Calculated properties

[HSE06 with spin–orbit coupling] Al4CdAs4Se [R3m, #160]: thermoelectric power of the undoped crystal at 900 K with density-of-states scattering = -638 μV K⁻¹
[HSE06 with spin–orbit coupling] scrutinyite (PbO2): thermoelectric power of the undoped crystal at 300 K with density-of-states scattering = -349 μV K⁻¹, thermoelectric power of the undoped crystal at 600 K with density-of-states scattering = -153 μV K⁻¹, thermoelectric power of the undoped crystal at 900 K with density-of-states scattering = -98 μV K⁻¹
[r²SCAN with spin–orbit coupling] C8H16Au2N8Zn [C2/m, #12]: thermoelectric power of the undoped crystal at 900 K with density-of-states scattering = -29 μV K⁻¹
[HSE06 with spin–orbit coupling] Ba2TeSe [Pmmn, #59]: thermoelectric power of the undoped crystal at 900 K with density-of-states scattering = -620 μV K⁻¹
[HSE06 with spin–orbit coupling] MgZn4Te5 [P3m1]: thermoelectric power of the undoped crystal at 900 K with density-of-states scattering = -1068 μV K⁻¹
[HSE06 with spin–orbit coupling] Ca5Te4S [Immm, #71]: thermoelectric power of the undoped crystal at 900 K with density-of-states scattering = 236 μV K⁻¹
[HSE06 with spin–orbit coupling] cubic RuSe2: thermoelectric power of the undoped crystal at 900 K with density-of-states scattering = -623 μV K⁻¹
[HSE06 with spin–orbit coupling] AlTa3C2 MAX phase: thermoelectric power of the undoped crystal at 300 K with density-of-states scattering = -8 μV K⁻¹
[r²SCAN with spin–orbit coupling] Bi2Ag4O5 [Pnna, #52]: thermoelectric power of the undoped crystal at 900 K with density-of-states scattering = -952 μV K⁻¹
[r²SCAN with spin–orbit coupling] α-V2O5 [Pmmn]: thermoelectric power of the undoped crystal at 900 K with density-of-states scattering = -180 μV K⁻¹
[HSE06 with spin–orbit coupling] Sb3SeS3 [P-1, #2]: thermoelectric power of the undoped crystal at 600 K with density-of-states scattering = -9 μV K⁻¹
[r²SCAN with spin–orbit coupling] CaSrTeSe [R3m, #160]: thermoelectric power of the undoped crystal at 900 K with density-of-states scattering = -42 μV K⁻¹